Computed values

cubic GaAs (F-43m), Fe substituting for Ga at the As-core vacancy-type Frank partial dislocation, partial with b = 1/3⟨111⟩ bounding a (111) stacking fault, ξ ∥ ⟨110⟩, lowest-energy core of those found, 1 defect per 16.0 Å of line length by r²SCAN (remark: not checked against measurements; includes the potential of a charged line, which depends on the cell) → ε(+1/0) − E_VBM,bulk at the core 0.26 eV, ε(0/-1) − E_VBM,bulk at the core 0.54 eV